First-principles data

Hf(CH$_{3}$O)* + H* → Hf* + CH$_{3}$OH* on Hf/N-terminated HfN(100) by harmonic transition-state theory on r2SCAN+rVV10//rev-vdW-DF2 (remark: the same calculation in rev-vdW-DF2 missed its lab check on barriers; the saddle is only one stage's, and another may be higher; DFT didn't follow the whole path) => log10 of the site-normalized forward rate constant in s⁻¹ at unit coverages, 200 °C -17.3, log10 of the site-normalized forward rate constant in s⁻¹ at unit coverages, 300 °C -12.0, log10 of the site-normalized forward rate constant in s⁻¹ at unit coverages, 400 °C -8.3, log10 of the backward rate constant in site⁻¹ s⁻¹ at 300 °C and unit coverages 10.7
reaction AlH3(N(CH3)3)* → AlH3* + N(CH3)3* on Al/Co-terminated CoAl(110) precovered with 17.6 Co per nm², cell cross-section 0.91 nm^2 by harmonic transition-state theory on r2SCAN+rVV10//rev-vdW-DF2 (remark: the same calculation in rev-vdW-DF2 missed its lab check on clean surfaces' barriers; the energy of spin polarization is rev-vdW-DF2's; an adsorbed state may be short-lived; it may split as it lands; the barrier may be far too high, as the path may not begin at the reactant's lowest pose; the path may rise further; only an estimate, as no saddle converged; the slab's lower magnetic state isn't used; may be too fast, as any rise to the separated fragments isn't counted; further bonds break past the saddle) => log10 of the forward rate coefficient in s⁻¹ at 200 °C -24.9, log10 of the forward rate coefficient in s⁻¹ at 300 °C -18.4, log10 of the forward rate coefficient in s⁻¹ at 400 °C -13.8
polar orthorhombic (Pca21) HfO$_{2}$ with La on 6.25% of the cation sites and compensating vacancies on 1.56% of the O sites, epitaxial constraint: polar phase (001), biaxial strain +2%, orientation of lowest energy for this phase, 1 SQS, Hf$_{30}$La$_{2}$O$_{63}$ by r2SCAN+rVV10 => effective coordination number around La 6.5, average bond length of La 2.400 Å, effective coordination number around Hf 6.5, average bond length of Hf 2.135 Å, effective coordination number around O 3.3, average bond length of O 2.140 Å
Sc substituting for one Si atom in the first atomic plane of the Si-terminated (011) surface of RhSi in the MnP-type structure, b < a < c setting by rev-vdW-DF2 (remark: this method missed its lab check on pure metals) => substitution energy of Sc for Si relative to bulk Sc and bulk Si -0.39 eV, impurity segregation energy, E(this site) − E(same site type 4.2 Å deep) -1.32 eV
Ge–Cl bond cleavage in Ge(OH)$_{3}$-Cl by HCl in aqueous solution, with 3 extra water molecules treated explicitly, 1 mol L⁻¹ preassembled etchant, via an associative pathway by ωB97M-V/SMD//B3LYP-D4 (remark: this method missed its lab check) => electronic energy of the pre-reaction complex with respect to the separated reactants -49.6 kJ mol⁻¹, electronic energy of TS1 (Ge–Cl bond formation) relative to the isolated reactants -45.0 kJ mol⁻¹, electronic energy of the intermediate (IM, adduct) relative to the separated-reactant asymptote -39.4 kJ mol⁻¹, electronic energy of TS2 (Ge-Cl bond cleavage) relative to the separated reactants -45.8 kJ mol⁻¹, ΔE$_{el}$(separated reactants → product complex) -49.6 kJ mol⁻¹
Ge vacancy near the SiO$_{2}$/Si$_{0.75}$Ge$_{0.25}$(110) interface (Si$_{0.75}$Ge$_{0.25}$ strained to Si), 4.8 Å from interface 1 on the Si$_{0.75}$Ge$_{0.25}$ side, at a site with 1 Ge and 3 Si nearest neighbours by HISS (remark: one site in one model; one charge is only metastable; a nearby site is lower; a lower state of another sort isn't counted; the same calculation in HSE06 missed its lab check) => thermodynamic charge transition level ε(+1/0) referenced to the Si$_{0.75}$Ge$_{0.25}$ valence band maximum -0.11 eV
4H-SiC, pair made of a Ti-for-Si substitution and an O-for-C substitution, 4H polytype, charge +2, on the C site with 4 Si at 1.88 to 1.90 Å and the Si site with 4 C at 1.88 to 1.89 Å, atom: O with 3 Si at 1.95 to 1.97 Å and 1 Ti at 2.05 Å, part of the defect by PBEsol ΔSCF on r2SCAN geometries (remark: such values missed their lab check) => O 1s core-level shift with respect to O_C in the +2 charge state 0.01 eV
complex formed between Ga(CH$_{3}$)$_{3}$ and CF$_{3}$ prior to the gas-phase abstraction yielding Ga(CH$_{2}$)(CH$_{3}$)$_{2}$ and CHF$_{3}$, spin multiplicity 2 by ωB97X-D3(BJ) => d(C–H) for the bond broken by the reaction 1.10 Å, Mayer bond order of the reaction's scissile C–H bond 0.95, separation of the carbon and hydrogen atoms between which the reaction forms a bond 3.39 Å, MBO(C–H) for the bond formed during the reaction 0.00